Computed values

GGA-PBEsol predicts that Cd2SSe in #115 has a conduction-band effective mass of 0.08 m_0.
SCAN gives ZrHfSrBaO6 in #10 (under an applied pressure of 6 GPa) a conduction-band effective mass of 0.51 m_0.
GGA-PBEsol gives CdCs4AsP in #160 a conduction-band effective mass of 0.28 m_0.
LAK gives Sn2LaKO6 in #123 a conduction-band effective mass of 0.26 m_0.
rSCAN gives cubic perovskite CaHfO3 in Pm-3m a conduction-band effective mass of 0.52 m_0.
SCAN gives CaCdMg2Se4 in #8 a conduction-band effective mass of 0.22 m_0.
PBE+D3(BJ) predicts that Al4TeSe2S in #156 has a conduction-band effective mass of 0.64 m_0.
LDA predicts that hexagonal BN (biaxially strained by -1% in the (0001) plane) has a conduction-band effective mass of 0.50 m_0.
LDA gives TiZrO4 in #8 (biaxially strained by +3% in the (001) plane) a conduction-band effective mass of 0.82 m_0.
LDA+U gives TaSbO5 in I4mm a conduction-band effective mass of 0.85 m_0.
GGA-PBEsol gives GeSi3 in #8 (under uniaxial strain of +1.5% in the [100] direction) a conduction-band effective mass of 0.27 m_0.
vdW-DF-cx gives B-Ta2O5 in C2/c (at 6 GPa) a conduction-band effective mass of 1.31 m_0.
mBJ predicts that alpha-BiB3O6 (+2.25% (100) biaxial strain, out-of-plane dimension fixed) has a conduction-band effective mass of 1.28 m_0.
GGA-PBE predicts that HfAl2PbO6 in #123 (under an applied pressure of 2 GPa) has a conduction-band effective mass of 0.51 m_0.
GGA-PBE gives ilmenite TiNiO3 in #148 (remark: doubtful) a conduction-band effective mass of 2.52 m_0.
vdW-DF-cx predicts that ZrHf3O8 in #121 has a conduction-band effective mass of 0.82 m_0.
GGA-PBEsol gives a sheet of ScTeCl (+2% uniaxial strain along a shortest lattice vector) a conduction-band effective mass of 0.84 m_0.
PBE+D3(BJ) predicts that Mo4S3Se4Te in #8 (uniaxial strain ∥ [010]: +1.6%, transverse dimensions constant) (remark: doubtful) has a conduction-band effective mass of 0.66 m_0.
PBEsol+SOC gives fluorite CdF2 in Fm-3m (-4.5% uniaxial strain along [110]) a conduction-band effective mass of 0.37 m_0. In the lab, unstrained CdF2 (Fm-3m) shows an electron mass of 0.4 m_e.
WC gives AlGaB2As4 in P-42m (remark: doubtful) a conduction-band effective mass of 0.35 m_0.
GGA-PBE predicts that Al4P3Sb in #160 (under uniaxial strain of -2% in the [0001] direction) (remark: doubtful: the gap is so narrow that the bands may be inverted) has a conduction-band effective mass of 0.35 m_0.
PBE+D3 predicts that GeSiO4 in #4 (under uniaxial strain of +3% in the [100] direction) has a conduction-band effective mass of 0.59 m_0.
GGA-PBEsol gives orthorhombic Ca2Si (under uniaxial strain of -1% in the [010] direction) (remark: doubtful: the gap is so narrow that the bands may be inverted) a conduction-band effective mass of 0.20 m_0.
revTPSS gives TaSc3O7 in #20 (biaxially strained by +2% in the (001) plane) a conduction-band effective mass of 1.64 m_0.